Calculated properties

The point defect Cr(Mg) in MgO (most stable configuration of each charge state) was studied in r2SCAN (remark: the supercell may bias an open shell's anisotropy; not checked against measurements), where its minimum principal component of the elastic dipole tensor, charge state +2, Fermi level at the valence band maximum (positive for expansion) equals 1.0 eV, its middle eigenvalue of the elastic dipole tensor, charge state +2, E_F at the valence band maximum (positive for lattice expansion) equals 1.0 eV and its maximum eigenvalue of the elastic dipole tensor P_ij for q = +2 and E_F = E_VBM (positive = expansive) equals 1.6 eV.
N impurity at the Σ5 (310)[001] symmetric tilt grain boundary in face-centered cubic Cu (on a Cu site at a distance of 1.0 Å from the grain boundary plane, 1 solute atom per 0.81 nm² of boundary) was studied in r2SCAN (remark: this method missed its lab check; the solute relaxes over 1 Å off that site), where its E_seg relative to an interstitial site in bulk Cu (negative if bound) equals -0.14 eV.